- TaRu2Fe (Fm-3m, no. 225), (110) slab, 4.3 Å film: DFT-LDA density of electronic states g(E) within roughly 0.2 eV on either side of the Fermi level 1.099 states/eV per atom, spin polarization P close to the Fermi level 2.61 %, largest local magnetic moment (spin contribution) 2.893 μB
- Ru3NiAl6 (Amm2, no. 38): HSE06 hybrid DFT density of electronic states g(E) within roughly 0.2 eV on either side of the Fermi level 0.245 states/eV per atom
- Sc5GeS4 (I4/m, no. 87), (001) slab, 10.4 Å film: r2SCAN-L density of electronic states g(E) within roughly 0.2 eV on either side of the Fermi level 0.421 states/eV per atom
- Mg2Au2Ag3 (C2/m, no. 12), (100) slab, 8.8 Å film: AM05 density of electronic states g(E) within roughly 0.2 eV on either side of the Fermi level 0.290 states/eV per atom
- Ni2CuIn2 (P3m1, no. 156): DFT-LDA density of electronic states g(E) within roughly 0.2 eV on either side of the Fermi level 0.579 states/eV per atom
- In3Se2S2 (C2/m, no. 12), (010) slab, 5.8 Å film: r2SCAN+D3(BJ)-ATM density of electronic states g(E) within roughly 0.2 eV on either side of the Fermi level 0.268 states/eV per atom
- HfZrMoZn (F-43m), (110) surface, 4.7 Å film: r2SCAN+SOC density of electronic states g(E) within roughly 0.2 eV on either side of the Fermi level 1.179 states/eV per atom
- HfPtPd2, (100)-cut slab, about 10 Å thick ({110} on the underlying tetragonal axes), with Ag for the outermost Pd: r2SCAN meta-GGA density of electronic states g(E) within roughly 0.2 eV on either side of the Fermi level 0.483 states/eV per atom
- Ag5Al2 (R-3m, no. 166): vdW-DF-C09 density of electronic states g(E) within roughly 0.2 eV on either side of the Fermi level 0.278 states/eV per atom
- LaCuZnGa2 (I-4m2), (100) surface, 6.4 Å film: BEEF-vdW (remark: doubtful) density of electronic states g(E) within roughly 0.2 eV on either side of the Fermi level 0.706 states/eV per atom
- Mg3Y3Pd2Au, (10-10)-cut slab, about 13 Å thick (on the ordered crystal's own axes), with Sc for the outermost Y: HSE06 hybrid DFT density of electronic states g(E) within roughly 0.2 eV on either side of the Fermi level 0.713 states/eV per atom
- CaScSe2 (R-3m, no. 166), (10-10) slab, 4.5 Å film: r2SCAN+SOC density of electronic states g(E) within roughly 0.2 eV on either side of the Fermi level 0.643 states/eV per atom
- Y2Sc2Ge2N (I4/mmm, no. 139): r2SCAN meta-GGA density of electronic states g(E) within roughly 0.2 eV on either side of the Fermi level 0.791 states/eV per atom
- Mo4Cr5 (I4/mmm, no. 139), (110) slab, 6.3 Å film: HSEsol density of electronic states g(E) within roughly 0.2 eV on either side of the Fermi level 0.774 states/eV per atom
- Hf2TiTe6 (C2/m, no. 12): r2SCAN meta-GGA density of electronic states g(E) within roughly 0.2 eV on either side of the Fermi level 0.266 states/eV per atom
- Zr2Ni2Sb (P4/mbm): AM05 density of electronic states g(E) within roughly 0.2 eV on either side of the Fermi level 0.502 states/eV per atom
- ZrNbRuC (P-6m2, no. 187), (11-20) slab, 4.7 Å film: HSE06 hybrid DFT density of electronic states g(E) within roughly 0.2 eV on either side of the Fermi level 0.529 states/eV per atom
- SrCaSn6 (R-3m, no. 166), (0001) slab, 10.9 Å film: N12 density of electronic states g(E) within roughly 0.2 eV on either side of the Fermi level 0.466 states/eV per atom
- CaY2Au3 (P4/mmm, no. 123), (110) slab, 10.1 Å film: r2SCAN meta-GGA density of electronic states g(E) within roughly 0.2 eV on either side of the Fermi level 0.667 states/eV per atom
- Ti2C, (100)-cut slab, about 10 Å thick, with Ta for the outermost Ti: HISS density of electronic states g(E) within roughly 0.2 eV on either side of the Fermi level 0.362 states/eV per atom
- Sc5Bi (Cmmm, no. 65), (010) slab, 20.9 Å film: r2SCAN meta-GGA density of electronic states g(E) within roughly 0.2 eV on either side of the Fermi level 1.829 states/eV per atom
- Cu3Al5 (C2/m, no. 12), (100) slab, 4.6 Å film: r2SCAN meta-GGA (remark: doubtful) density of electronic states g(E) within roughly 0.2 eV on either side of the Fermi level 0.341 states/eV per atom
- Ti3Ru2Cu (P4/mmm, no. 123), (110) slab, 8.6 Å film: DFT (PBEsol) density of electronic states g(E) within roughly 0.2 eV on either side of the Fermi level 0.958 states/eV per atom
- Ag3Al4 (R-3m, no. 166), (11-20) slab, 5.9 Å film: DFT (PBEsol) (remark: doubtful: the cells may differ in a second way, such as a distortion that only some of them made, so their differences needn't come from the stated change) density of electronic states g(E) within roughly 0.2 eV on either side of the Fermi level 0.254 states/eV per atom